We ran r²SCAN+rVV10 with HSE06 band edges on Fm-3m Al(100) on I23 Bi12SiO20(110), fit 2 (remark: this method failed a lab check: a barrier's change between two metals on one substrate) and found that its n-type Schottky barrier height is 0.955 eV and its p-type Schottky barrier height is 2.41 eV.
When P4/mbm Ta3B2(111) on P63/mmc LaSeF(10-12), fit 2 is calculated with r²SCAN+rVV10 with HSE06 band edges (remark: this method failed a lab check: a barrier's change between two metals on one substrate), the n-type Schottky barrier height is -0.0707 eV and the p-type Schottky barrier height is 2.52 eV.
We ran r²SCAN+rVV10 with HSE06 band edges on the VTc(111)/rhombohedral MoS2(0001) interface (remark: this method failed a lab check: a barrier's change between two metals on one substrate) and found that its n-type Schottky barrier height is 0.623 eV and its p-type Schottky barrier height is 0.787 eV.
We ran r²SCAN with HSE06 band edges on a film of Re on InGaP2(110) (remark: this method failed a lab check: a barrier's change between two contacts on one III–V crystal; this method failed a lab check: a barrier's change between two nitrides or other such compounds on Si or Ge) and found that its n-type Schottky barrier height is 0.400 eV and its p-type Schottky barrier height is 1.33 eV.
When Pm-3m TiRu(100) on Pa-3 RuSe2(100) is calculated with r²SCAN+rVV10 with HSE06 band edges (remark: this method failed a lab check: a barrier's change between two metals on one substrate), the n-type Schottky barrier height is -0.114 eV and the p-type Schottky barrier height is 1.34 eV.
When a film of V on Si(111) is calculated with r²SCAN with HSE06 band edges, the n-type Schottky barrier height is 0.544 eV and the p-type Schottky barrier height is 0.575 eV. In the lab, V on Si shows a Schottky barrier for electrons of 0.7 eV (n-type).
When the Ir(111)–Li3PO4(010) (lithiophosphate type) interface is calculated with r²SCAN+rVV10 with HSE06 band edges, the n-type Schottky barrier height is 4.70 eV.
We ran r²SCAN+rVV10 with HSE06 band edges on I4/mcm Ta2B(101) on I-42d CuGaSe2(110) (remark: this method failed a lab check: a barrier's change between two metals on one substrate) and found that its n-type Schottky barrier height is 0.363 eV and its p-type Schottky barrier height is 1.00 eV.
When the MnPt(001)/CaSe(100) interface is calculated with r²SCAN+rVV10 with HSE06 band edges (remark: this method failed a lab check: a barrier's change between two metals on one substrate), the n-type Schottky barrier height is 1.32 eV and the p-type Schottky barrier height is 1.53 eV.
We ran r²SCAN+rVV10 with HSE06 band edges on the MoSi2(110)/BaMg2As2(0001) interface (remark: this method failed a lab check: a barrier's change between two metals on one substrate) and found that its n-type Schottky barrier height is 0.284 eV and its p-type Schottky barrier height is 1.29 eV.
When the TiRu(110)/Ca2Nb2O7(110) interface is calculated with r²SCAN+rVV10 with HSE06 band edges (remark: this method failed a lab check: a barrier's change between two metals on one substrate), the n-type Schottky barrier height is 0.471 eV and the p-type Schottky barrier height is 2.46 eV.
We ran r²SCAN+rVV10 with HSE06 band edges on Sb(0001) on CeO2(111) (fluorite structure) and found that its n-type Schottky barrier height is 0.929 eV.
We ran r²SCAN+rVV10 with HSE06 band edges on the monoclinic MoO2(010)/cubic HfO2(111) interface (remark: this method failed a lab check: a barrier's change between two metals on one substrate) and found that its n-type Schottky barrier height is 2.75 eV and its p-type Schottky barrier height is 2.69 eV.
When the LaRh(010)/ErAuSn(110) interface is calculated with r²SCAN+rVV10 with HSE06 band edges (remark: this method failed a lab check: a barrier's change between two metals on one substrate; 4f levels left out), the n-type Schottky barrier height is 0.126 eV and the p-type Schottky barrier height is -0.0997 eV.
When the CrB(111)/KPrTe2(0001) interface is calculated with r²SCAN+rVV10 with HSE06 band edges (remark: this method failed a lab check: a barrier's change between two metals on one substrate; 4f levels left out), the n-type Schottky barrier height is 1.77 eV and the p-type Schottky barrier height is -0.168 eV.
We ran r²SCAN+rVV10 with HSE06 band edges on the Cu(100)/Ba2OTe(001) interface (remark: this method failed a lab check: a barrier's change between two metals on one substrate) and found that its n-type Schottky barrier height is 0.361 eV and its p-type Schottky barrier height is 2.06 eV.
We ran r²SCAN+rVV10 with HSE06 band edges on the Cu(100)/SrP(10-10) interface (remark: this method failed a lab check: a barrier's change between two metals on one substrate) and found that its n-type Schottky barrier height is 0.308 eV and its p-type Schottky barrier height is 0.827 eV.
We ran r²SCAN+rVV10 with HSE06 band edges on the Fe(110)/ML PtSe2 contact (remark: this method failed a lab check: a barrier's change between two contacts, against spectra) and found that its n-type Schottky barrier height is 1.15 eV and its p-type Schottky barrier height is 0.595 eV.
We ran r²SCAN+rVV10 with HSE06 band edges on the Y(0001)–SrF2(111) (fluorite type) interface and found that its n-type Schottky barrier height is 1.58 eV.
We ran r²SCAN+rVV10 with HSE06 band edges on TiN(001) on Ta2O5(100) (B-type pentoxide structure) and found that its n-type Schottky barrier height is 0.433 eV.
When the MgAu(100)/PbBrF(001) interface is calculated with r²SCAN+rVV10 with HSE06 band edges (remark: this method failed a lab check: a barrier's change between two metals on one substrate), the n-type Schottky barrier height is 0.0885 eV and the p-type Schottky barrier height is 3.17 eV.
When the Nb5B6(010)/AlAs(110) interface is calculated with r²SCAN+rVV10 with HSE06 band edges (remark: this method failed a lab check: a barrier's change between two metals on one substrate), the n-type Schottky barrier height is 0.993 eV and the p-type Schottky barrier height is 0.987 eV.
We ran r²SCAN+rVV10 with HSE06 band edges on the CrB(111)/Ca2SnO4(101) interface (remark: this method failed a lab check: a barrier's change between two metals on one substrate) and found that its n-type Schottky barrier height is 0.608 eV and its p-type Schottky barrier height is 3.87 eV.
When the HoTl(110)/La2Zr2O7(110) interface is calculated with r²SCAN+rVV10 with HSE06 band edges (remark: this method failed a lab check: a barrier's change between two metals on one substrate; 4f levels left out), the n-type Schottky barrier height is 1.08 eV and the p-type Schottky barrier height is 4.46 eV.